Simulation summary

formula  space group  case  theory  result
cubic perovskite CsHgF3  -  -1.2% biaxial strain in the (111) plane  PET-OMat-S (machine-learned potential)  E_strained − E_unstrained 1.071 meV per atom; average in-plane normal stress (+ tensile, − compressive) -0.703 GPa
W2SnS3Se3  Cm, no. 8  -0.8% biaxial strain in the (001) plane  PET-OMat-S+D3(BJ) (machine-learned potential)  E_strained − E_unstrained 1.296 meV per atom; average in-plane normal stress (+ tensile, − compressive) -1.270 GPa
black orthorhombic CsPbI3  -  +1% biaxial strain in the (001) plane  PBEsol  E_strained − E_unstrained 0.618 meV per atom; average in-plane normal stress (+ tensile, − compressive) 0.220 GPa
B3P2Sb  P3m1, no. 156  +1% biaxial strain in the (0001) plane, other dimensions held  PBEsol  E_strained − E_unstrained 3.008 meV per atom; average in-plane normal stress (+ tensile, − compressive) 3.519 GPa
TlHfS2Cl  P21/m, no. 11  +1.5% uniaxial strain along [010]  OFR2  E_strained − E_unstrained 1.449 meV per atom; tension-positive uniaxial stress 1.249 GPa
zinc-blende MgTe  -  +2% uniaxial strain along [001], other dimensions held  PBEsol  E_strained − E_unstrained 1.840 meV per atom; tension-positive uniaxial stress 0.903 GPa
monoclinic Ag2CO3  -  +2.25% shear strain between [001] and [010]  vdW-DF  E_strained − E_unstrained 0.488 meV per atom; shear stress 0.495 GPa
delta-Al3Ni2  -  +1.5% shear strain between [0001] and [11-20]  MACE-MPA-0 (machine-learned potential)  E_strained − E_unstrained 0.858 meV per atom; shear stress 1.321 GPa
cubic perovskite KTaO3  -  -2% uniaxial strain along [111]  r²SCAN  E_strained − E_unstrained 4.456 meV per atom; tension-positive uniaxial stress -5.611 GPa
Ge3Si7  R3m, no. 160  +1.5% biaxial strain in the (0001) plane, other dimensions held  r²SCAN-L  E_strained − E_unstrained 5.256 meV per atom; average in-plane normal stress (+ tensile, − compressive) 3.150 GPa
Ag3SbO4  P-43n, no. 218  -1% uniaxial strain along [110]  HSE12  E_strained − E_unstrained 0.150 meV per atom; tension-positive uniaxial stress -0.300 GPa
ZrRuFeSn  F-43m, no. 216  +1.6% uniaxial strain along [110]  r²SCAN+rVV10  E_strained − E_unstrained 3.528 meV per atom; tension-positive uniaxial stress 4.460 GPa
Ge2As2Te5  P-3m1  -0.75% uniaxial strain along [11-20]  rVV10  E_strained − E_unstrained 0.339 meV per atom; tension-positive uniaxial stress -0.499 GPa
Ba2Ag2S2Se  C2/m, no. 12  +3% biaxial strain in the (001) plane  r²SCAN  E_strained − E_unstrained 13.86 meV per atom; average in-plane normal stress (+ tensile, − compressive) 2.481 GPa
NbW4Mo  C2/m  +3% uniaxial strain along [010], other dimensions held  MACE-MPA-0 (machine-learned potential)  E_strained − E_unstrained 20.39 meV per atom; tension-positive uniaxial stress 12.69 GPa
Mg2OS  Pmmn  +0.8% biaxial strain in the (001) plane  r²SCAN  E_strained − E_unstrained 1.091 meV per atom; average in-plane normal stress (+ tensile, − compressive) 1.697 GPa